[PBE] MnFe2Co (C2/m), -3.6% uniaxial strain along [100], other dimensions held: DOS near E_F (about ±0.2 eV) = 1.024 states/eV per atom, spin polarization ratio near the Fermi energy = 29.77 %, largest local magnetic moment (spin contribution) = 2.329 μB, uniaxial normal stress (compression negative) = -14.09 GPa
[r2SCAN+D3(BJ)] monoclinic W2SSe3 (C2/m), strained +1.5% in shear between [010] and [100]: m_h* (harmonic average over directions) = 0.797 m_0, E(ε) − E(0) = 0.263 meV/atom, shear stress τ = 0.288 GPa
[r2SCAN] tetragonal PtGeSeTe (P4/mmm): DOS near E_F (about ±0.2 eV) = 0.352 states/eV per atom, average band velocity magnitude at E_F = 10.51 10⁵ m/s
[PBE] rock salt columbium carbide (Fm-3m), ε_biax = +0.8% in the (001) plane: density = 7.635 g cm⁻³, ⟨d_NN⟩ = 2.235 Å, minimum distance from Nb to its nearest neighbors = 2.235 Å, longest Nb–X distance (X = first-shell neighbor) = 2.259 Å, ε_zz (z normal to the (001) plane) = -0.288 %; vs measured: unstrained NbC (B1 (rock salt), Fm-3m): density = 7.78 g/cm³
[r2SCAN] trigonal TaCrSiC (P-3m1), under 15 GPa pressure: lattice parameter a = 2.989 Å, c-axis lattice parameter = 11.85 Å, density = 9.889 g cm⁻³, ⟨d_NN⟩ = 2.152 Å, ⟨d⟩ from the Si site to its 12 NNs = 2.754 Å
[PBEsol] TiV3O8 (Cmmm) (remark: doubtful: it includes the strain energy of another functional's geometry): heat of formation = -2.68 eV/atom
[PBE] InGaO3 (Cm) (remark: doubtful): m_h* (harmonic average over directions) = 4.342 m_0
[PET-OMat-S (machine-learned potential)] cubic Al4SbAs3 (P-43m): empirical-model Hv = 5.393 GPa, longitudinal wave speed c_L in a polycrystal = 5.403 km s⁻¹, transverse wave speed c_T in a polycrystalline solid = 3.086 km s⁻¹, Debye temperature derived from elastic moduli = 348.5 K
[HSEsol] BaMnSb2 (I4/mmm): total magnetic moment per atom = 0.00 Bohr magnetons per atom
[PBEsol] orthorhombic In4PAs3 (I2_12_12_1): heat of formation = -0.21 eV/atom
[PBEsol] tetragonal SrFe2ZrO6 (P4/mmm): DOS near E_F (about ±0.2 eV) = 0.520 states/eV per atom, spin polarization ratio near the Fermi energy = -55.57 %, largest local magnetic moment (spin contribution) = 1.916 μB
[LDA (VWN)] cubic praseodymium (Fm-3m): total magnetic moment per atom = 1.71 Bohr magnetons per atom